Computed values

At the harmonic transition-state theory on r2SCAN+rVV10//rev-vdW-DF2 level, the reaction Ru(CH2CHCHCH2)(PhEt)* → Ru(cyclo[C(CHCH3)CHCHCHCHCH])(CH2CHCHCH2)* + H* on Ru(0001) (PhEt: ethylbenzene) (remark: the same calculation in rev-vdW-DF2 missed its lab check on barriers; a bond is so stretched that an adsorbate may be little more than its pieces; the barrier may be far too high, as the path may not begin at the reactant's lowest pose) shows a log10(kf/s⁻¹) at 200 °C of 7.4, a log10(kf/s⁻¹) at 300 °C of 8.3 and a log10(kf/s⁻¹) at 400 °C of 8.9.

According to rev-vdW-DF2, *CH3OH → *CH2OH + *H on Rh(111) predosed with oxygen to 11.9 atoms nm⁻² (simulation cell of 1.01 nm² in the surface plane) (remark: the barrier may be too high, as the path starts above the reactants' lowest state) has a transition-state C–H bond length for the bond being broken of 1.65 angstrom, an absolute value of the transition-state imaginary frequency, frozen slab of 847 cm⁻¹, a q_ads(TS), net Bader charge of 0.24 e and a zero-point energy contribution to the forward activation barrier of -0.17 eV.

At the harmonic transition-state theory on r2SCAN+rVV10//rev-vdW-DF2 level, H2O* → OH* + H* on EtCp-precovered Ir(211) (1.6 EtCp/nm²) (simulation cell of 1.82 nm² in the surface plane) (remark: the same calculation in rev-vdW-DF2 missed its lab check on clean surfaces' barriers; any barrier to entering the layer is left out) shows a log10(reaction probability per collision from the gas) at 300 °C, site blocking by the layer ignored of -0.2.

At the RPBE-D3//r2SCAN+rVV10 level, SiH(NMe2)3 adsorbed on fluorinated rutile SnO2(110), with 4.7 terminal F and 4.7 bridging F per nm² (coverage 0.78 per nm², reacted: its Si on 1 F, rearranged, and in the adsorbate 1 Si-H bond opened and 1 N-H bond formed) (remark: not checked against measurements; electrons probably enter the slab's conduction band, so it's sensitive to the cell and method; depends on the slab's thickness; other products may be lower) shows an E_ads for reactive adsorption from the gas phase (negative if exothermic) of -3.70 eV.

According to r2SCAN, an O atom (bonded to 4 Zn; 2.86 Å from the defect) at interstitial H (charge -1; as H on metal; nearest metals Zn at 1.7 Å, Zn at 1.8 Å, Zn at 2.8 Å, Zn at 3.3 Å and Zn at 3.4 Å) in amorphous Ga-Zn-O with Ga:Zn = 1:5 (remark: not checked against measurements; a learned potential made the glass; usually not the lowest form at this charge; without the cell's charged background, about 0.2 eV higher per unit of positive charge; with the core hole its sign may differ) has an initial-state O 1s core-level binding energy shift relative to the O average in the defect-free film of -0.28 eV and an initial-state ΔBE(O 1s) vs. the same atom without the defect of -0.31 eV.

At the r2SCAN level, interstitial F in a non-crystalline In-Ga-Zn mixed oxide (In:Ga:Zn = 3:1:1 by moles of metal) (q = -1, F present as a fluoride ion with F–In 2.20 Å, F–In 2.25 Å, F–Zn 2.26 Å) (remark: a learned potential made the glass) shows a wavenumber of the highest harmonic normal mode of the defect in a frozen host of 350 cm⁻¹ and a Bader charge on that F atom of -0.81 e.

According to PBEsol on HSE06 geometries, Ir at the Hf position in monoclinic HfO2 (space group P2_1/c) (defect charge -2, electron spin 1/2, point symmetry ~C1) (remark: this charge is never the stable one) has a total spin-up minus spin-down population of the Hf atoms of 0.01 electrons, a total spin-up minus spin-down population of the Ir atoms of 0.76 electrons and a total spin-up minus spin-down population of the O atoms of 0.23 electrons.

At the harmonic transition-state theory on RPBE//rev-vdW-DF2 level, SiH2I2* → SiHI2* + H* over Ni-terminated δ-Ni2Si(100) (axes b < a < c) in the presence of 5.7 Cl per nm² (simulation cell of 1.05 nm² in the surface plane) shows a log10 of the reverse rate constant in s⁻¹ at 300 °C, per site at unit coverages of 5.9 and a log10(reaction probability per collision from the gas) at 300 °C, site blocking by the layer ignored of -6.7.

At the HSE06 level, interstitial C near the SiO2/4H-SiC interfaces on both polar faces (model 3) (depth 1.9 Å into 4H-SiC measured from interface 1, the (0001) Si face of 4H-SiC facing SiO2, 1 C and 2 Si bonding partners at charge +2, 4 Si at charge -2) (remark: one site in one model; its depth differs with its charge) shows a total spin magnetic moment (q = +1) of 1 Bohr magnetons, a shortest bond distance from the C atom, to a neighboring C, charge state +1 of 1.307 angstrom, a q_IAO(C), charge state +1 of -0.54 e and a largest atomic Hirshfeld spin population, on C, charge state +1 of 0.43 Bohr magnetons.

At the optB88-vdW//rev-vdW-DF2 level, the reaction Al(CH3CH(CH2)CH3)2(iPr-amd)* → Al(CH3CH(CH2)CH3)(iPr-amd)* + CH3CH(CH2)CH3* on Al/Cu-terminated θ-CuAl2(101) (iPr-amd: N,N'-diisopropylacetamidinate) (remark: this method puts whole depositions too far uphill) shows a reaction energy E_rxn, non-interacting separate adsorbates of -0.52 eV.

At the PW6B95-D3(BJ)//ωB97X-D3(BJ) level, an intermediate of the gas-phase ligand exchange RhCl(PF3)2 + Al(C2H5)3 → Rh(C2H5)(PF3)2 + Al(C2H5)2Cl (singlet, with both the old and the new bonds) (remark: not checked against measurements) shows a ΔH(298 K) relative to separated reactants of -178.4 kJ/mol.

According to RPBE, a 5-atom Cu cluster on TiN(111) capped by 1 ML F occupying the N sites of the following layer (lowest-lying isomer found, unreacted with the support) (remark: the same calculation in r2SCAN+rVV10 missed its lab check; the intact adatom is only metastable; the program warned about an electronic state; an idealized termination; the flat form isn't level) has a −E_form per atom of the adsorbed cluster, relative to isolated adatoms (positive = stable) of 1.52 eV and an E_detach (one atom to an isolated adatom) of 1.96 eV.